- ordered Hf₀.₅Zr₀.₅O₂ [Pc], Co dopant on a Hf site (Co_Hf), polar orthorhombic phase, Hf and Zr in alternate (001) planes, charge -3, spin 1, about C1 symmetry, nucleus: Zr with 7 O at 1.97 to 2.29 Å, 3.15 Å from the atom with the most spin: PBEsol on HSE06 geometries (remark: not checked against measurements) e²qQ/h (⁹¹Zr) -39.1 MHz
- monoclinic ZrO2 [P21/c], Sc on Zr's site next to interstitial H, charge -1, spin 1/2, about C1 symmetry, nucleus: Zr with 7 O at 2.13 to 2.26 Å, with the most spin: r2SCAN on HSE06 geometries (remark: not checked against measurements; this charge is never the stable one) e²qQ/h (⁹¹Zr) -27.8 MHz